At the HSE06 ΔSCF on r2SCAN+rVV10 geometries level, a Sn atom (in C6H18N3Sn; bonded to 3 N, and to 2 N of the surface) of the adsorbed product of the step N-H* + Sn(NMe2)4 → N-Sn(NMe2)3* + HNMe2 on (NH2 + H)/AlN(10-10) (one Al-NH2 bond per top Al, one N-H bond per top N) (surface coverage 1.08 nm⁻²) (remark: its lab check passed, but had no case like this; its calibration, in a metal, may not carry over; the product may have lower forms) shows a Sn 3d5/2 binding energy (referenced to the vacuum level of the adsorbate-free surface, calibrated to one measured line) of 489.87 eV.

At the r2SCAN ΔSCF on r2SCAN+rVV10 geometries level, a Sn atom (in C6H18N3Sn; bonded to 3 N, and to 3 Cu of the surface) of reacted Sn(NMe2)4 (split into C6H18N3Sn (on Cu) and C2H6N (on Cu)) on Cu(111) (clean surface) (surface coverage 0.67 nm⁻²) (remark: its lab check passed, but had no case like this; its calibration, in a metal, may not carry over; other products may be lower) shows a Sn 3d5/2 binding energy (referenced to the Fermi level, calibrated to one measured line) of 485.43 eV.